Calculated properties

formula & system & method & remark & mean reaction energy (from zero up to this coverage) [eV] \\
\hline
hydroxyl-terminated monoclinic-phase HfO$_2$($\bar{1}$11) carrying 2.3 singly coordinated and 2.3 bridging OH groups per nm², after 0.8 OH groups per nm² were each replaced by one F & reaction OH(surface) + 1/2 F2(g) → F(surface) + 1/2 O2(g) + 1/2 H2(g), 1.31 nm² surface cell & RPBE//r²SCAN+rVV10 & not checked against measurements & -0.99 \\